Task: estimate the r2SCAN+rVV10 result for orthorhombic Br6 Co1 Mn2 (space group Pnnm).
Answer: ΔEf -0.97 eV per atom

Task: estimate the r2SCAN+rVV10 result for cubic Co1 Pd4 Sn4 Zr4 (space group P-43m).
Answer: ΔEf -0.74 eV per atom

Q: What does r2SCAN+rVV10 give for orthorhombic Br2 Se2 (space group Aea2)?
A: The ΔEf is -0.07 eV per atom.

Task: estimate the DFT-r2SCAN result for orthorhombic Ge1 Mg1 P4 Sr3 (space group Pnna).
Answer: ΔEf -0.98 eV per atom

Q: What does r2SCAN+U give for monoclinic Ca1 Fe1 O4 Ru1 (space group P21/c)?
A: The ΔEf is -1.96 eV per atom.

Task: estimate the DFT-r2SCAN result for trigonal Ga1 Sn5 Sr1 (space group P3m1).
Answer: ΔEf -0.27 eV per atom

Task: estimate the r2SCAN+U result for rhombohedral O3 Y2 (space group R-3c) (nonmagnetic calculation).
Answer: ΔEf -3.91 eV per atom
As measured, O3 Y2 (Ia-3) has a formation enthalpy of -1905.3 kJ/mol (298 K).

Q: What does DFT-r2SCAN give for PtTe (space group R-3m)?
A: The ΔEf is -0.38 eV per atom.